Task: estimate the DFT (r2SCAN) result for an O atom (bonded to 1 In, 1 Ga and 1 Zn at 1.84 to 2.12 Å) in amorphous InGaZnO₄ generated with a cooling rate of 3 K/ps (defect-free, melt-quenched sample 7) (remark: such values missed their lab check; a learned potential made the glass; the sign means little, as η is near 1).
Answer: C_Q(¹⁷O) -3.55 MHz and electric-field-gradient (EFG) asymmetry η 0.90